Formula & Space group & System & Theory & Remark & Result \\
\hline
ruthenium & Fm-3m & stretched equally in all directions within (110), thickness unconstrained & r²SCAN & - & out-of-plane strain at 0.8% biaxial strain -0.4 %; out-of-plane strain at 2% biaxial strain -1.1 % \\
boron phosphide & F-43m & shear plane (111), shear direction [1-10], remaining stresses zero & r²SCAN & - & relative change in shear-plane spacing at 1.4% shear strain 0.0 %; relative change in shear-plane spacing at 3.5% shear strain 0.1 %; relative change in shear-plane spacing at 7% shear strain 0.2 %; relative change in shear-plane spacing at 10.5% shear strain 0.4 %; relative change in shear-plane spacing at 14% shear strain 0.7 %; relative change in shear-plane spacing at 17.5% shear strain 0.9 % \\
cobalt aluminide & Pm-3m & shear plane (110), shear direction [001], remaining stresses zero & r²SCAN & run without spin, though a magnetic state lies lower at the highest stress & relative change in shear-plane spacing at 21% shear strain 4.8 %; relative change in shear-plane spacing at 24.5% shear strain 6.2 %; relative change in shear-plane spacing at 28% shear strain 7.6 %; relative change in shear-plane spacing at 31.5% shear strain 9.0 %; relative change in shear-plane spacing at 35% shear strain 10.4 % \\
hafnium disulfide & P-3m1 & 1T, (0001)[2-1-10] shear deformation, relaxed-stress conditions for all other components & r2SCAN+rVV10 & the indices depend on the axes' setting, which may be turned 180° about c from the usual one & relative change in shear-plane spacing at 1.4% shear strain 0.0 %; relative change in shear-plane spacing at 3.5% shear strain 0.3 %; relative change in shear-plane spacing at 5.2% shear strain 0.5 %; relative change in shear-plane spacing at 6.1% shear strain 0.7 %; relative change in shear-plane spacing at 7% shear strain 0.9 %; relative change in shear-plane spacing at 8.4% shear strain 1.2 % \\